Calculated properties

r²SCAN gives Cd3Hg2Se4Te (R3m) an elastic constant C44 of 12.23 GPa, a νH of 0.366, a longitudinal sound velocity vl (polycrystalline) of 3.214 km/s, an aggregate shear-wave velocity VS of 1.476 km/s and a θD from elastic constants of 158.8 K.

SevenNet-l3i5 (machine-learned potential) gives TiZr3Sb4 (P3m1) an elastic constant C44 of 72.82 GPa, a νH of 0.386, a longitudinal sound velocity vl (polycrystalline) of 4.095 km/s, an aggregate shear-wave velocity VS of 1.762 km/s and a θD from elastic constants of 205.0 K.

PET-OMAD-S (machine-learned potential) gives In3CuSb2S2 (P-4m2) an elastic constant C44 of 24.34 GPa, a νH of 0.336, a longitudinal sound velocity vl (polycrystalline) of 3.780 km/s, an aggregate shear-wave velocity VS of 1.877 km/s and a θD from elastic constants of 209.1 K.

MACE-MPA-0 (machine-learned potential) gives GaNi6Mg (P4/mmm) an elastic constant C44 of 100.4 GPa, a νH of 0.299, a longitudinal sound velocity vl (polycrystalline) of 5.416 km/s, an aggregate shear-wave velocity VS of 2.900 km/s and a θD from elastic constants of 422.9 K.

PET-OMat-S (machine-learned potential) predicts that Al3IrFe2 (P4/mmm) has an elastic constant C44 of 129.4 GPa, a νH of 0.264, a longitudinal sound velocity vl (polycrystalline) of 6.158 km/s, an aggregate shear-wave velocity VS of 3.490 km/s and a θD from elastic constants of 498.0 K.

PET-OMAD-S (machine-learned potential) gives Ru2BaSbP (I4mm) (same cell size and shape as BaRu2AsP) an elastic constant C44 of 55.35 GPa, a νH of 0.311, a longitudinal sound velocity vl (polycrystalline) of 4.460 km/s, an aggregate shear-wave velocity VS of 2.335 km/s and a θD from elastic constants of 286.5 K.

MACE-MPA-0 (machine-learned potential) predicts that CdTi2 (P63/mmc) has an elastic constant C44 of 37.97 GPa, a νH of 0.294, a longitudinal sound velocity vl (polycrystalline) of 5.295 km/s, an aggregate shear-wave velocity VS of 2.861 km/s and a θD from elastic constants of 359.9 K.

PET-OMAD-S (machine-learned potential) predicts that Ga5AlN3As3 (P3m1) has an elastic constant C44 of 38.05 GPa, a νH of 0.331, an empirically estimated Vickers hardness of 5.575 GPa, a longitudinal sound velocity vl (polycrystalline) of 5.182 km/s, an aggregate shear-wave velocity VS of 2.605 km/s and a θD from elastic constants of 342.8 K.

PET-MAD-S 1.6+D3(BJ) (machine-learned potential) gives Fr3HBr2 (P-3m1) (same cell size and shape as Fr3HCl2) an elastic constant C44 of 12.54 GPa, a νH of 0.318, a longitudinal sound velocity vl (polycrystalline) of 1.889 km/s, an aggregate shear-wave velocity VS of 0.976 km/s and a θD from elastic constants of 96.11 K.

PET-OMat-S (machine-learned potential) predicts that La5Ga2Sn (I4/mcm) has an elastic constant C44 of 18.74 GPa, a νH of 0.332, a longitudinal sound velocity vl (polycrystalline) of 3.045 km/s, an aggregate shear-wave velocity VS of 1.528 km/s and a θD from elastic constants of 162.5 K.

PET-OMat-S (machine-learned potential) predicts that Pd2Ni9Fe (P4/mmm) has an elastic constant C44 of 114.2 GPa, a νH of 0.305, a longitudinal sound velocity vl (polycrystalline) of 5.639 km/s, an aggregate shear-wave velocity VS of 2.987 km/s and a θD from elastic constants of 438.3 K.

PET-OMat-S (machine-learned potential) predicts that InHfS2 (R-3m) has an elastic constant C44 of 3.06 GPa and a νH of 0.345.

MACE-MPA-0 (machine-learned potential) predicts that SnPb3MgTe5 (R3m) has an elastic constant C44 of 29.58 GPa, a νH of 0.278, a longitudinal sound velocity vl (polycrystalline) of 3.075 km/s, an aggregate shear-wave velocity VS of 1.704 km/s and a θD from elastic constants of 176.0 K.

PET-OMat-S (machine-learned potential) predicts that Al2Ni5Mg (I4/mmm) has an elastic constant C44 of 109.2 GPa, a νH of 0.340, a longitudinal sound velocity vl (polycrystalline) of 5.778 km/s, an aggregate shear-wave velocity VS of 2.847 km/s and a θD from elastic constants of 415.3 K.

SevenNet-0 (machine-learned potential) predicts that Pt5Au3 (R-3m) has an elastic constant C44 of 21.26 GPa, a νH of 0.431, a longitudinal sound velocity vl (polycrystalline) of 3.474 km/s, an aggregate shear-wave velocity VS of 1.211 km/s and a θD from elastic constants of 160.8 K.

PET-OMat-S (machine-learned potential) predicts that Zn3Cr4Hf (P4/mmm) (remark: not the ground state) has an elastic constant C44 of 76.16 GPa, a νH of 0.269, a longitudinal sound velocity vl (polycrystalline) of 4.621 km/s, an aggregate shear-wave velocity VS of 2.597 km/s and a θD from elastic constants of 347.1 K.

MACE-MPA-0 (machine-learned potential) predicts that MnPt4Ru5 (P4/mmm) (remark: not the ground state) has an elastic constant C44 of 184.6 GPa, a νH of 0.281, a longitudinal sound velocity vl (polycrystalline) of 5.470 km/s, an aggregate shear-wave velocity VS of 3.018 km/s and a θD from elastic constants of 412.7 K.

GAM predicts that TiRu2Ga (Fm-3m) (on the lattice of TiCo2Ga) has an elastic constant C44 of 188.1 GPa, a νH of 0.312, a longitudinal sound velocity vl (polycrystalline) of 7.249 km/s, an aggregate shear-wave velocity VS of 3.787 km/s and a θD from elastic constants of 544.5 K.

PET-MAD-S 1.6+D3(BJ) (machine-learned potential) gives InGa2Al3P6 (R3) an elastic constant C44 of 36.77 GPa, a νH of 0.263, an empirically estimated Vickers hardness of 6.811 GPa, a longitudinal sound velocity vl (polycrystalline) of 6.386 km/s, an aggregate shear-wave velocity VS of 3.620 km/s and a θD from elastic constants of 434.7 K.

MACE-MPA-0+D3(BJ) (machine-learned potential) predicts that Ca2SrBaP2O (I4mm) has an elastic constant C44 of 27.35 GPa, a νH of 0.248, a longitudinal sound velocity vl (polycrystalline) of 5.376 km/s, an aggregate shear-wave velocity VS of 3.112 km/s and a θD from elastic constants of 356.2 K.

BEEF-vdW gives Co2Ni (Fd-3m) (same cell size and shape as RhCo2) an elastic constant C44 of 68.94 GPa, a maximum site-projected spin moment of 1.801 Bohr magnetons, a νH of 0.298, a longitudinal sound velocity vl (polycrystalline) of 5.149 km/s, an aggregate shear-wave velocity VS of 2.760 km/s and a θD from elastic constants of 396.4 K.

PET-MAD-S 1.6 (machine-learned potential) gives InAl3BP5 (R3m) an elastic constant C44 of 41.92 GPa, a νH of 0.268, an empirically estimated Vickers hardness of 7.006 GPa, a longitudinal sound velocity vl (polycrystalline) of 6.944 km/s, an aggregate shear-wave velocity VS of 3.909 km/s and a θD from elastic constants of 478.9 K.

SevenNet-l3i5 (machine-learned potential) predicts that HgNiCe (P-62m) has an elastic constant C44 of 29.13 GPa, a νH of 0.370, a longitudinal sound velocity vl (polycrystalline) of 3.062 km/s, an aggregate shear-wave velocity VS of 1.390 km/s and a θD from elastic constants of 169.8 K.

PET-MAD-S 1.6 (machine-learned potential) gives BaAs (P-6m2) an elastic constant C44 of 17.23 GPa, a νH of 0.279, a longitudinal sound velocity vl (polycrystalline) of 3.479 km/s, an aggregate shear-wave velocity VS of 1.927 km/s and a θD from elastic constants of 193.5 K.

PET-OMat-S (machine-learned potential) predicts that AlBa6SbAs (P-6) has an elastic constant C44 of 15.22 GPa, a νH of 0.286, a longitudinal sound velocity vl (polycrystalline) of 2.796 km/s, an aggregate shear-wave velocity VS of 1.531 km/s and a θD from elastic constants of 146.1 K.

PET-OMat-S (machine-learned potential) predicts that FeCoNi2 (I4/mmm) has an elastic constant C44 of 127.8 GPa and a νH of 0.298.

PET-OMAD-S (machine-learned potential) gives MgCaSb2 (I4/mmm) an elastic constant C44 of 26.42 GPa, a νH of 0.188, a longitudinal sound velocity vl (polycrystalline) of 3.982 km/s, an aggregate shear-wave velocity VS of 2.468 km/s and a θD from elastic constants of 271.2 K.

Stillinger-Weber (force field) predicts that Zn3HgS2Se2 (R3m) has an elastic constant C44 of 28.41 GPa, a νH of 0.321, a longitudinal sound velocity vl (polycrystalline) of 4.459 km/s, an aggregate shear-wave velocity VS of 2.288 km/s and a θD from elastic constants of 269.5 K.

PET-MAD-S 1.6 (machine-learned potential) predicts that HfFr2Cl6 (P-3m1) has an elastic constant C44 of 4.39 GPa, a νH of 0.284, a longitudinal sound velocity vl (polycrystalline) of 2.162 km/s, an aggregate shear-wave velocity VS of 1.187 km/s and a θD from elastic constants of 124.2 K.

MACE-MPA-0+D3(BJ) (machine-learned potential) predicts that CaMgPH (R-3m) has an elastic constant C44 of 47.80 GPa, a νH of 0.195, a longitudinal sound velocity vl (polycrystalline) of 6.863 km/s, an aggregate shear-wave velocity VS of 4.226 km/s and a θD from elastic constants of 532.6 K.

PET-OMAD-S (machine-learned potential) gives ZrHfGe2As2 (P4mm) an elastic constant C44 of 50.53 GPa, a νH of 0.260, a longitudinal sound velocity vl (polycrystalline) of 4.863 km/s, an aggregate shear-wave velocity VS of 2.770 km/s and a θD from elastic constants of 348.3 K.

PET-OMAD-S (machine-learned potential) gives Hf3Zr3PdSb2 (P-62m) an elastic constant C44 of 68.97 GPa, a νH of 0.290, a longitudinal sound velocity vl (polycrystalline) of 4.316 km/s, an aggregate shear-wave velocity VS of 2.348 km/s and a θD from elastic constants of 282.8 K.